{"compound": "LaMgNi2Si2", "space_group": "P-3m1, No. 164", "method": "r2SCAN", "total magnetic moment per atom [μB per atom]": 0.0}
{"compound": "MgFeGe2O6", "space_group": "C2/c, No. 15", "method": "r2SCAN+U", "total magnetic moment per atom [μB per atom]": 0.0}
{"compound": "Cd8Si8Sb15O", "space_group": "C2", "method": "HSEsol", "remark": "the magnetic order is undecided", "total magnetic moment per atom [μB per atom]": 0.0}
{"compound": "SrV3O6", "space_group": "Immm, No. 71", "method": "r2SCAN", "remark": "the magnetic order is undecided", "total magnetic moment per atom [μB per atom]": 0.2}